Calculated properties

A surface Al atom (bonded to 3 O, and to C of the adsorbate; 0.3 Å above the adsorbate-free surface's top heavy atom) beside reacted CF2 (split into CF (on Al and O) and F (on Al)) on clean α-Al2O3(0001) surface (areal coverage of 0.73 per square nanometer) was studied in PBEsol ΔSCF on r²SCAN+rVV10 geometries (remark: its lab check passed, but had no case like this; its calibration, in a metal, may not carry over; other products may be lower), where its core-level Al 2p3/2 binding energy (from the vacuum level of the adsorbate-free surface, calibrated to one measured line) equals 78.76 eV. A surface Al atom (bonded to 3 N, and to S of the adsorbate; 0.1 Å above the adsorbate-free surface's top heavy atom) beside reacted H2S (split into SH (on Al) and H (on N)) on pristine AlN (10-10) facet (areal coverage of 1.08 per square nanometer) was studied in r²SCAN ΔSCF on r²SCAN+rVV10 geometries (remark: its lab check passed, but had no case like this; its calibration, in a metal, may not carry over; other products may be lower), where its core-level Al 2p3/2 binding energy (from the vacuum level of the adsorbate-free surface, calibrated to one measured line) equals 78.06 eV. Within r²SCAN ΔSCF on r²SCAN+rVV10 geometries, a surface Al atom (bonded to 6 Ru and 3 Al, and to C and W of the adsorbate; 0.1 Å below the adsorbate-free surface's top heavy atom) beside intact adsorbed W(CO)6 on pristine RuAl (110) facet (areal coverage of 1.00 per square nanometer) (remark: its lab check passed, but had no case like this; its calibration, in a metal, may not carry over; at best metastable, as a reacted form is lower) is found to have a core-level Al 2p3/2 binding energy (from the Fermi level, calibrated to one measured line) of 72.21 eV.